DFT results

tetragonal Hf₅Cu₃ (space group P4/mmm) by PBEsol, harmonic → lowest Γ-point optical phonon frequency (PBEsol, negative if imaginary) 47 cm⁻¹, highest Γ-point phonon frequency without LO-TO splitting (PBEsol) 164 cm⁻¹, lowest phonon frequency at cell-doubling q-points (PBEsol, negative if imaginary) -25 cm⁻¹, GGA-PBEsol frequency of the leading phonon instability (negative, 0 if absent) -25 cm⁻¹, upper edge of the PBEsol phonon spectrum 172 cm⁻¹